{"formula": "Cl3F", "sg": "No. 36", "xc": "r2SCAN+rVV10", "energy above hull (E_hull) [meV/atom]": 41, "cohesive energy of the solid [eV/atom]": 1.55, "density [g/cm^3]": 2.24}